{"formula": "rhombohedral silver chloride (AgCl)", "sg": "R3m", "case": "Se-on-Cl substitution (site 2 of 4), 1 of 16 replaced", "xc": "r2SCAN+rVV10", "remark": "doubtful: the moment doesn't fit the electron count, so bands are partly filled on this k-mesh", "net magnetic moment of the simulation cell (spin only) [Bohr magnetons]": 0.778, "maximum local spin moment [Bohr magnetons]": 0.214}
{"formula": "magnesium manganese chloride (Mg2MnCl6)", "case": "O-on-Cl substitution (next to 1 Mg and 2 Mn) in a sheet, 1 of 18 replaced", "xc": "r2SCAN+rVV10", "net magnetic moment of the simulation cell (spin only) [Bohr magnetons]": 14, "maximum local spin moment [Bohr magnetons]": 4.551}
{"formula": "Sn3F8", "sg": "P21/c", "case": "As substituting for Sn (6-fold site), 1 in 12", "xc": "r²SCAN", "net magnetic moment of the simulation cell (spin only) [Bohr magnetons]": 1}
{"formula": "orthorhombic rubidium silver oxide (RbAgO2)", "sg": "Cmcm", "case": "N-on-O substitution, 1 of 16 replaced", "xc": "GGA-PBEsol", "net magnetic moment of the simulation cell (spin only) [Bohr magnetons]": 1, "maximum local spin moment [Bohr magnetons]": 0.656}
{"formula": "Mg3Cd3Zn2O8", "sg": "Amm2", "case": "neutral Mg vacancy (site 2 of 3), 32-atom cell", "xc": "GGA-PBEsol", "remark": "doubtful", "net magnetic moment of the simulation cell (spin only) [Bohr magnetons]": 0.368, "maximum local spin moment [Bohr magnetons]": 0.053}
{"formula": "Rh7Ni", "sg": "Fm-3m", "case": "neutral Rh vacancy (next to 2 Ni and 10 Rh), 32-atom cell", "xc": "LDA", "remark": "doubtful: the smearing may have much effect on the result", "net magnetic moment of the simulation cell (spin only) [Bohr magnetons]": 0.001, "maximum local spin moment [Bohr magnetons]": 0.003}
{"formula": "Sn2BiTaO6", "sg": "R3", "case": "Ga substituting for Sn (site 2 of 2), 1 in 8", "xc": "rMS-RPBEl", "net magnetic moment of the simulation cell (spin only) [Bohr magnetons]": 0.999, "maximum local spin moment [Bohr magnetons]": 0.335}
{"formula": "H2PbAlO2F3", "sg": "P-1", "case": "neutral F interstitial, 36-atom cell", "xc": "r2SCAN+rVV10", "net magnetic moment of the simulation cell (spin only) [Bohr magnetons]": 1, "maximum local spin moment [Bohr magnetons]": 0.185}
{"formula": "monoclinic Ga5AlN4As2", "sg": "Cm", "case": "neutral vacancy on the As sublattice (next to 2 Al and 2 Ga), cell size N_atoms = 36", "xc": "HSE", "remark": "doubtful", "net magnetic moment of the simulation cell (spin only) [Bohr magnetons]": 0.000, "maximum local spin moment [Bohr magnetons]": 0.000}
{"formula": "monoclinic magnesium zinc selenide (MgZnSe2)", "sg": "Cm", "case": "Al-on-Zn substitution (site 1 of 2), +0.8% biaxial strain in the (10-10) plane (cubic {211}), 1 in 8 substituted", "xc": "LDA", "remark": "doubtful", "net magnetic moment of the simulation cell (spin only) [Bohr magnetons]": 0.001, "maximum local spin moment [Bohr magnetons]": 0.000}
{"formula": "tetragonal potassium platinum bromide (K2PtBr4)", "sg": "P4/mmm", "case": "Te-on-Br substitution, 1 of 16 replaced", "xc": "r²SCAN", "net magnetic moment of the simulation cell (spin only) [Bohr magnetons]": 1}
{"formula": "tetragonal zinc tin antimonide (ZnSnSb2)", "sg": "I-42d", "case": "Cr-on-Sn substitution, 1 of 8 replaced", "xc": "GGA-PBEsol", "remark": "doubtful: the moment doesn't fit the electron count, so bands are partly filled on this k-mesh", "net magnetic moment of the simulation cell (spin only) [Bohr magnetons]": 2.76, "maximum local spin moment [Bohr magnetons]": 3.110}
{"formula": "rhombohedral zinc telluride (ZnTe)", "sg": "R-3m", "case": "neutral vacancy on the Zn sublattice, cell size N_atoms = 28", "xc": "r2SCAN+D3(BJ)", "remark": "doubtful: the moment doesn't fit the electron count, so bands are partly filled on this k-mesh", "net magnetic moment of the simulation cell (spin only) [Bohr magnetons]": 0.745, "maximum local spin moment [Bohr magnetons]": 0.072}
{"formula": "SrNi2V2O8", "sg": "R-3", "case": "neutral Ni vacancy, 52-atom cell", "xc": "GGA-PBEsol", "net magnetic moment of the simulation cell (spin only) [Bohr magnetons]": 0.000, "maximum local spin moment [Bohr magnetons]": 1.345}
{"formula": "tetragonal Co-Ni-Cu-Al compound CoNi2Cu2Al5", "sg": "P4mm", "case": "In-on-Al substitution (next to 6 Al, 4 Co and 4 Cu), 1 of 20 replaced", "xc": "r²SCAN", "remark": "doubtful", "net magnetic moment of the simulation cell (spin only) [Bohr magnetons]": 3.175}
{"formula": "CaV2O6", "sg": "C2/m", "case": "Cr substituting for V, 1 in 6", "xc": "PBEsol+U", "net magnetic moment of the simulation cell (spin only) [Bohr magnetons]": 1, "maximum local spin moment [Bohr magnetons]": 1.089}
{"formula": "FeSi-type RuSi", "case": "Pt-on-Ru substitution, 1 of 16 replaced", "xc": "LAK", "remark": "doubtful: the moment doesn't fit the electron count, so bands are partly filled on this k-mesh", "net magnetic moment of the simulation cell (spin only) [Bohr magnetons]": 1.001, "maximum local spin moment [Bohr magnetons]": 0.147}
{"formula": "triclinic iron aluminum silicide (Fe3Al2Si3)", "sg": "P-1", "case": "Ta-on-Al substitution (13-fold site), 1 of 8 replaced", "xc": "SCAN+rVV10", "remark": "doubtful", "net magnetic moment of the simulation cell (spin only) [Bohr magnetons]": 2, "maximum local spin moment [Bohr magnetons]": 1.161}
{"formula": "Ag2ZnSiS4", "sg": "Pc", "case": "Bi substituting for S (site 4 of 4), 1 in 16", "xc": "r2SCAN+rVV10", "net magnetic moment of the simulation cell (spin only) [Bohr magnetons]": 1, "maximum local spin moment [Bohr magnetons]": 0.237}
{"formula": "chalcopyrite CuInSe2", "sg": "I-42d", "case": "Ta substituting for In, 1 in 8", "xc": "SOGGA", "remark": "doubtful: the moment doesn't fit the electron count, so bands are partly filled on this k-mesh", "net magnetic moment of the simulation cell (spin only) [Bohr magnetons]": 1.778, "maximum local spin moment [Bohr magnetons]": 0.977}
{"formula": "Ba2Lu2O5", "sg": "Ima2", "case": "neutral Ba vacancy, 36-atom cell", "xc": "GGA-PBEsol", "remark": "doubtful", "net magnetic moment of the simulation cell (spin only) [Bohr magnetons]": 0.332, "maximum local spin moment [Bohr magnetons]": 0.068}
{"formula": "monoclinic scandium aluminum nitride (ScAl2N3)", "sg": "Cm", "case": "Mg-on-Sc substitution (site 2 of 2), 1 of 6 replaced", "xc": "SCAN+rVV10", "net magnetic moment of the simulation cell (spin only) [Bohr magnetons]": 1, "maximum local spin moment [Bohr magnetons]": 0.225}
{"formula": "hexagonal nickel chloride (NiCl2)", "sg": "P6_3mc", "case": "Te-on-Cl substitution (site 2 of 2), 1 of 16 replaced", "xc": "rVV10", "net magnetic moment of the simulation cell (spin only) [Bohr magnetons]": 15, "maximum local spin moment [Bohr magnetons]": 1.487}
{"formula": "cubic francium scandium thallium bromide (Fr2ScTlBr6)", "sg": "Fm-3m", "case": "neutral Tl self-interstitial, cell size N_atoms = 30", "xc": "r²SCAN", "net magnetic moment of the simulation cell (spin only) [Bohr magnetons]": 1, "maximum local spin moment [Bohr magnetons]": 0.260}